First-principles data

Within DFT (PBEsol), cubic AlLa$_3$Br$_3$ in Pm$\bar{3}$m, no. 221 is found to have a phonon-limited resistivity along the most conductive direction at room temperature of 25.29 μΩ cm, a maximum-to-minimum directional resistivity ratio of 1.00, a phonon contribution to the electrical resistivity at 77 K (Ziman formula) of 4.38 μΩ cm, a phonon-limited (1/ρ)(dρ/dT) at room temperature of 0.36 % per K, a Drude relaxation time at room temperature of 34.3 fs and a Drude plasma frequency ω$_p$ from PBEsol of 2.37 eV.
orthorhombic Al$_2$Ba$_3$Ge$_2$ in Immm, no. 71 was studied in DFT (r2SCAN), where its phonon-limited resistivity along the most conductive direction at room temperature equals 50.76 μΩ cm.
Within DFT (PBEsol), NaHf3N4 in R-3m is found to have a phonon-limited resistivity along the most conductive direction at room temperature of 78.30 μΩ cm, a maximum-to-minimum directional resistivity ratio of 18.38, a phonon contribution to the electrical resistivity at 77 K (Ziman formula) of 18.18 μΩ cm, a phonon-limited (1/ρ)(dρ/dT) at room temperature of 0.39 % per K, a Drude relaxation time at room temperature of 3.8 fs and a Drude plasma frequency ω$_p$ from PBEsol of 3.34 eV.
SrPdAs in P63/mmc was studied in DFT (PBEsol), where its phonon-limited resistivity along the most conductive direction at room temperature equals 24.50 μΩ cm, its maximum-to-minimum directional resistivity ratio equals 13.81, its phonon contribution to the electrical resistivity at 77 K (Ziman formula) equals 7.14 μΩ cm, its phonon-limited (1/ρ)(dρ/dT) at room temperature equals 0.35 % per K, its Drude relaxation time at room temperature equals 6.4 fs and its Drude plasma frequency ω$_p$ from PBEsol equals 4.63 eV.
B2 thorium monotelluride was studied in DFT (PBEsol), where its phonon-limited resistivity along the most conductive direction at room temperature equals 6.70 μΩ cm, its maximum-to-minimum directional resistivity ratio equals 1.00 and its line resistivity at 8 nm linewidth and 300 K (square cross-section) equals 15.7 μΩ cm.
Within DFT (PBEsol), Y2Zn3Sn in P3m1 is found to have a phonon-limited resistivity along the most conductive direction at room temperature of 18.39 μΩ cm, a maximum-to-minimum directional resistivity ratio of 3.54, a phonon contribution to the electrical resistivity at 77 K (Ziman formula) of 4.14 μΩ cm, a phonon-limited (1/ρ)(dρ/dT) at room temperature of 0.36 % per K, a Drude relaxation time at room temperature of 32.3 fs and a Drude plasma frequency ω$_p$ from PBEsol of 2.50 eV.
rhombohedral Al$_4$CuLaGe$_2$ in R$\bar{3}$m, no. 166 was studied in DFT (PBEsol), where its phonon-limited resistivity along the most conductive direction at room temperature equals 13.60 μΩ cm, its maximum-to-minimum directional resistivity ratio equals 3.04, its phonon contribution to the electrical resistivity at 77 K (Ziman formula) equals 2.35 μΩ cm, its phonon-limited (1/ρ)(dρ/dT) at room temperature equals 0.38 % per K, its Drude relaxation time at room temperature equals 22.2 fs and its Drude plasma frequency ω$_p$ from PBEsol equals 3.55 eV.
tetragonal Al$_2$GaLu in P4/mmm, no. 123 was studied in DFT (PBEsol), where its phonon-limited resistivity along the most conductive direction at room temperature equals 8.72 μΩ cm, its maximum-to-minimum directional resistivity ratio equals 1.12, its phonon contribution to the electrical resistivity at 77 K (Ziman formula) equals 1.30 μΩ cm, its phonon-limited (1/ρ)(dρ/dT) at room temperature equals 0.37 % per K, its Drude relaxation time at room temperature equals 12.8 fs and its Drude plasma frequency ω$_p$ from PBEsol equals 6.39 eV.
Within DFT (PBEsol), cubic Li$_4$H in Pm$\bar{3}$m, no. 221 is found to have a phonon-limited resistivity along the most conductive direction at room temperature of 38.43 μΩ cm, a maximum-to-minimum directional resistivity ratio of 1.00, a phonon contribution to the electrical resistivity at 77 K (Ziman formula) of 2.43 μΩ cm, a phonon-limited (1/ρ)(dρ/dT) at room temperature of 0.48 % per K, a Drude relaxation time at room temperature of 8.5 fs and a Drude plasma frequency ω$_p$ from PBEsol of 3.87 eV.
Within DFT (PBEsol), orthorhombic AlPt$_2$Sr$_2$ in Immm, no. 71 is found to have a phonon-limited resistivity along the most conductive direction at room temperature of 11.64 μΩ cm, a maximum-to-minimum directional resistivity ratio of 4.31, a phonon contribution to the electrical resistivity at 77 K (Ziman formula) of 3.70 μΩ cm, a phonon-limited (1/ρ)(dρ/dT) at room temperature of 0.354 % per K, a Drude relaxation time at room temperature of 15.2 fs and a Drude plasma frequency ω$_p$ from PBEsol of 4.00 eV.
Bf-titanium monoboride was studied in DFT (r2SCAN), where its phonon-limited resistivity along the most conductive direction at room temperature equals 8.86 μΩ cm, its maximum-to-minimum directional resistivity ratio equals 2.85, its phonon-limited resistivity at 77 K from the Ziman formula (r2SCAN) equals 0.66 μΩ cm, its temperature coefficient of resistivity (TCR) due to electron-phonon scattering at room temperature, calculated with r2SCAN equals 0.472 % per K, its τ$_{Drude}$ (300 K, r2SCAN) equals 14.7 fs and its plasma energy ħω_p (r2SCAN) equals 4.72 eV.
trigonal K$_3$H in P$\bar{3}$m1, no. 164 was studied in DFT (r2SCAN), where its phonon-limited resistivity along the most conductive direction at room temperature equals 5.21 μΩ cm, its maximum-to-minimum directional resistivity ratio equals 466.81, its phonon-limited resistivity at 77 K from the Ziman formula (r2SCAN) equals 1.26 μΩ cm, its temperature coefficient of resistivity (TCR) due to electron-phonon scattering at room temperature, calculated with r2SCAN equals 0.41 % per K, its τ$_{Drude}$ (300 K, r2SCAN) equals 70.0 fs and its plasma energy ħω_p (r2SCAN) equals 2.99 eV.